Calculated properties

RPBE run on one Au atom adsorbed on the Co(0001) slab with an applied equibiaxial tensile strain of 1.5% (remark: not checked against measurements) finished: hopping barrier along the easiest diffusion direction = 0.079 eV
hybrid DFT (HSE06) run on CuAu-I ordered In0.5Ga0.5As in P-4m2, #115, Be substituting for Ga neighboring an As vacancy, ordered phase of the alloy, minimum-energy defect configuration at each q (remark: not checked against measurements) finished: formation enthalpy change ΔH_f of the defect (q = +2, E_F = E_VBM) at +1.5% hydrostatic volumetric strain = -80 meV, change in defect formation energy at +2% biaxial strain in the (001) plane for charge state +2, with the Fermi level at the VBM = -202 meV, formation enthalpy change of the defect in charge state +2 with uniaxial loading along the tetragonal-cell [100] direction to +1% strain, preferred orientation, Fermi energy at the valence-band edge = -34 meV
DLPNO-CCSD(T)/CBS//B3LYP-D4 plus ωB97M-V/SMD solvation run on the aqueous reaction HF + Si(OH)3(Si(GeH3)2(SiH3)) → SiF(OH)3 + SiH(GeH3)2(SiH3), undissociated molecules at 1 mol/L in pure water, no explicit solvent (remark: checked against only a few measurements; the continuum hydrates HF too weakly) finished: Δ_rG(25 °C) = -147.4 kJ/mol
HSE06 on r2SCAN+rVV10 geometries run on magnesium and germanium co-doped AlN, rocksalt phase, at 8.33% and 8.33% of the cation sites, respectively, zero external stress, random alloy modelled by one Al40Mg4Ge4N48 SQS (remark: not checked against measurements) finished: ΔE_v relative to wurtzite (anion alignment) = 0.45 eV, ΔCBM vs. wurtzite, anion alignment = 0.25 eV
B3LYP-D4/C-PCM run on second transition structure in the aqueous cleavage of the Ge-Si bond of GeH(OH)2-SiH3 (a cluster model of SiGe) by OH⁻ in the presence of N(CH3)4⁺, 3 further explicit waters, etchant at 1 mol/L, its parts already together, associative path; at this point: Ge-Si breaks finished: Ge–Si distance to the leaving group = 3.304 Å, magnitude of the imaginary vibrational frequency = 101 cm⁻¹
HSE06 on r2SCAN geometries run on cubic AlSb in F-43m, #216, beryllium on the aluminum sublattice at the Sb-core 30° Shockley partial dislocation, Burgers vector 1/6⟨112⟩, line along ⟨110⟩, glide plane (111), core structure: glide set, with its core atoms paired along the line, one defect per 17.5 Å of line (remark: not checked against measurements) finished: stable q (core site, E_F − E_V = E_g/2) = -1 e, stable q (bulk site, E_F − E_V = E_g/2) = -1 e
rev-vdW-DF2 run on PF2 adsorbed on Al/Ru-terminated RuAl(110) finished: shortest P–Ru bond length between adsorbate and surface = 2.25 Å, shortest P–Al bond length between adsorbate and surface = 2.81 Å, r_max(F–P), adsorbate-internal bonds = 1.62 Å
DFT (LDA) run on perovskite CaTiO3 with 1 Sr for Ca and 1 Zr for Ti in 8 formula units, one quasi-random cell, stress-free, space group P1, pseudocubic axes a ≤ b ≤ c (remark: the same calculation in PBEsol on the r2SCAN+rVV10 structure missed its lab check) finished: ε_∞ along a = 6.03, high-frequency dielectric constant along b = 6.00, high-frequency dielectric constant along c = 5.98
PBEsol on HSE06 geometries run on BN in F-43m, Fe on B's site, charge -1, spin 2, about D2d symmetry, nucleus: N with 4 B at 1.54 to 1.57 Å, 3.98 Å from the atom with the most spin, mean of 4 alike (remark: not a gapped ground state in this method) finished: ¹⁴N isotropic hyperfine coupling constant = 1.37 MHz, ¹⁴N anisotropic hyperfine constant b (A∥ = a + 2b) = 0.21 MHz, e²Qq/h (¹⁴N) = -0.44 MHz, spin density integrated over the atom's Voronoi cell = 0.011 electrons
r2SCAN+rVV10 run on OH-terminated m-HfO2(-111) (terminal OH: 2.3 nm⁻², bridging OH: 2.3 nm⁻²), surface Hf atom (bonded to 6 O, and to O of the adsorbate; 1.9 Å below the adsorbate-free surface's top heavy atom; one of 2 alike) beside the adsorbed product of the step W(CO)6 → W(CO)5* + CO, adsorbed at an areal density of 0.76/nm² (remark: the product may have lower forms) finished: distance from Hf to its nearest bonded O neighbour = 2.01 Å, longest Hf-O bond distance = 2.23 Å, bond length between surface Hf and adsorbate O = 2.47 Å
r2SCAN+rVV10 run on hydroxylated α-cristobalite SiO2(101) (single silanols, 4.9 OH/nm²), band of the O-H stretch of hydrogen-bonded OH bonded to Si (one mode per cell) at the reacting site before the step Hf-O-H* + Hf(NMe2)4 → Hf-O-Hf(NMe2)3* + HNMe2 (earlier: HfCl4 binds at O-H and loses Cl as HCl, then H2O replaces the grafted group's Cl with OH, releasing HCl (three times)), cell area 1.6 nm² (remark: such values missed their lab check in r2SCAN+rVV10) finished: harmonic wavenumber = 3357 cm⁻¹, harmonic wavenumber after deuteration (H → D) = 2453 cm⁻¹
LAK on r2SCAN geometries run on P63mc 4H-SiC with 2.78% O occupancy of the Si sublattice (1.3×10²¹ cm⁻³), periodic array of neutral dopants, hexagonal site beside 4 C, at the undoped r2SCAN lattice, site symmetry m, no SOC (remark: not checked against measurements; another form is close in energy, and other methods may prefer it) finished: dopant-induced shift ΔE of the lowest-lying sublevel of the minority-spin valence-band edge = -0.398 eV, spectral weight of the lowest VBM-derived level (minority spin) = 10 %, doping-induced shift of the second-lowest level of the split valence band edge (minority spin) = -0.116 eV, minority-spin spectral weight of the second-lowest level of the split valence band edge = 8 %, shift of the third-lowest sublevel of the split valence band maximum upon doping, minority-spin channel = 0.023 eV, weight in the minority-spin spectral function of the third-lowest split valence-band-edge level = 39 %